{"compound": "a single Pt adatom on Co(0001) under 3% of biaxial tension", "method": "transition-state theory on r2SCAN+rVV10 with RPBE's prefactor", "remark": "not checked against measurements", "single-path hopping rate in the most favourable direction at 25 °C [s⁻¹]": 4.3e+10}
{"compound": "α-Al2O3", "space_group": "R-3c", "system": "Ca on Al's site next to Ga on Al's site, charge 0, spin 1/2, about C1 symmetry, nucleus: O with 4 Al at 1.86 to 1.99 Å, 2.56 Å from the atom with the most spin", "method": "r2SCAN on HSE06 geometries", "remark": "in a test radical the isotropic part was over 25% off the all-electron value", "isotropic ¹⁷O HFCC [MHz]": -7.85, "¹⁷O anisotropic HFCC A_aniso (A∥ = A_iso + 2A_aniso) [MHz]": -9.10}
{"compound": "interface-adjacent H interstitial in the HfO₂/GaN(0001) heterostructure", "system": "1.3 Å into amorphous HfO₂ from interface 1, Ga face (0001) of GaN against HfO₂, bonded to 1 O at charge +1 and to 2 Hf at charge -1", "method": "HISS", "remark": "one site in one model; includes a wider rearrangement of the stack; not converged with the cell's size; the same calculation in HSE06 missed its lab check", "+1/-1 CTL relative to the GaN VBM [eV]": 3.43}
{"compound": "orthorhombic antimony(III) selenide", "space_group": "Pnma", "system": "Niᵢ defect, at the chemical-potential limit giving the lowest formation energy, Δμ(Ni) = -0.44 eV (elemental reference)", "method": "r2SCAN+rVV10 with HSE06 band edges", "remark": "a lower state may be missing; not checked against measurements", "formation energy E_f of the defect with charge +2 for a Fermi level at the top of the valence band [eV]": 0.06, "formation energy E_f of the defect with charge +1 for a Fermi level at the top of the valence band [eV]": 0.29, "formation energy E_f of the defect with charge 0 for a Fermi level at the top of the valence band [eV]": 0.95, "energy of defect formation with the Fermi level at the gap centre [eV]": 0.95}